First-principles data

* the third transition state in the aqueous cleavage of the Ti-N bond of TiF3-NH2 (a cluster model of the oxidised surface of a nitride of Ti) by H3PO4, 3 further explicit waters, etchant at 1 mol/L, a path on which the metal first binds the new group; at this point: Ti-N breaks and H transfer: B3LYP-D4/C-PCM Ti–N distance to the leaving group 2.820 Å, modulus of the imaginary frequency ωi 134 cm^-1
* intermediate in the aqueous cleavage of the Ti-N bond of Ti(NH2)3-NHTi(NH2)3 (a cluster model of a nitrogen-rich nitride of Ti) by HF with H3O⁺, 3 further explicit waters, etchant at 1 mol/L, its parts already together, a path on which the metal first binds the new group; at this point: with the bond whole and a new group other than water on the metal: B3LYP-D4/C-PCM Ti–N distance to the leaving group 2.117 Å
* fourth transition state in the aqueous cleavage of the Ti-N bond of Ti(OH)3-NHTi(OH)3 (a cluster model of the oxidised surface of a nitride of Ti) by HO2⁻ (keeping its O-O bond), 3 further explicit waters, etchant at 1 mol/L, a path on which the metal first binds the new group; at this point: Ti-N breaks: B3LYP-D4/C-PCM Ti–N distance to the leaving group 2.980 Å, modulus of the imaginary frequency ωi 85 cm^-1
* first transition state in the aqueous cleavage of the Ti-N bond of Ti(NH2)3-NHTi(NH2)3 (a cluster model of a nitrogen-rich nitride of Ti) by H2O2 (keeping its O-O bond), 3 further explicit waters, etchant at 1 mol/L, a path on which the metal first binds the new group; at this point: Ti-O forms: B3LYP-D4/C-PCM Ti–N distance to the leaving group 2.150 Å, modulus of the imaginary frequency ωi 74 cm^-1, forming Ti–O bond distance 3.146 Å, angle θ between the incipient bond and the bond to the leaving group (LG) 93 degrees